Computed values

r2SCAN run on TaNbIn (I4mm), (100)-oriented surface, 3.5 Å thick film finished: vacuum work function = 3.56 eV
PBEsol run on Mg2La3In4 (C2/m), (010) surface, 7.4 Å film finished: vacuum work function = 3.70 eV
r2SCAN run on FePt4Zn (P4/mmm), (101)-oriented surface, 10.6 Å thick film finished: vacuum work function = 4.85 eV
PBEsol run on WCo2Al (P4/mmm), (110)-oriented surface, 5.7 Å thick film finished: vacuum work function = 4.79 eV
PBEsol run on C14 HfFe2 (P63/mmc), (10-10)-oriented surface, 4.2 Å thick film finished: vacuum work function = 3.67 eV
r2SCAN run on Y2ScCu3 (P4/mmm), (101)-oriented surface, 6.4 Å thick film finished: vacuum work function = 3.40 eV
r2SCAN run on In5As2Sb3 (R-3m), (11-20)-oriented surface, 4.1 Å thick film finished: vacuum work function = 4.59 eV
HSE06 run on Fe6Co, (11-20) film, about 10 Å thick ({321} on the underlying cubic axes), with Mn for the outermost Fe finished: vacuum work function = 4.16 eV
r2SCAN-L run on MgSc4Ag (P4/mmm), (101)-oriented surface, 12.6 Å thick film finished: vacuum work function = 3.17 eV
HSE06 run on PdAu2Sn4 (C2/m), (010) surface, 10.4 Å film finished: vacuum work function = 4.50 eV
r2SCAN run on Ca2RhAl3 (P63/mmc), (10-10)-oriented surface, 9.6 Å thick film finished: vacuum work function = 2.92 eV
optB86b-vdW run on Sc2Pt5Zn, (100) film, about 8 Å thick (on the ordered crystal's own axes) finished: vacuum work function = 4.19 eV
HSEsol run on Hf2Ni2Ga, (101)-cut slab, thickness: approx. 12 Å, indexing: ordered cell, substitution: Pt for outermost Ni finished: vacuum work function = 3.70 eV
mBEEF run on CaMgLaAg (P4mm), (110)-oriented surface, 10.6 Å thick film finished: vacuum work function = 3.08 eV
r2SCAN run on Ti2Ru (Cmcm), (110)-oriented surface, 8.9 Å thick film finished: vacuum work function = 3.50 eV
HSE06 run on Fr3Bi, (110)-cut slab, t ≈ 10 Å, outermost Fr atoms replaced with Na finished: vacuum work function = 2.96 eV
r2SCAN run on ZrNb2VN4 (Imm2), (100)-oriented surface, 4.5 Å thick film finished: vacuum work function = 3.82 eV
WC run on CaZn2Sn2 (I4/mmm), (100) surface, 6.7 Å film finished: vacuum work function = 3.90 eV
r2SCAN run on Nb5Al (Cmmm), (010)-oriented surface, 13.6 Å thick film finished: vacuum work function = 4.78 eV
HSE06 run on Y2SiSe (R-3m), (11-20)-oriented surface, 10.1 Å thick film finished: vacuum work function = 3.79 eV
HISS run on CoPdNi2 (P3m1), (11-20)-oriented surface, 7.7 Å thick film finished: vacuum work function = 4.43 eV
PBEsol run on Pd4Au7 (P-1), (010) surface, 9.7 Å film finished: vacuum work function = 5.23 eV
r2SCAN+D3(BJ) run on RuRhAlSi (F-43m), (110)-oriented surface, 6.2 Å thick film finished: vacuum work function = 4.84 eV
WC run on Nb4CrSi3, (101)-cut slab, film thickness ~9 Å finished: vacuum work function = 3.95 eV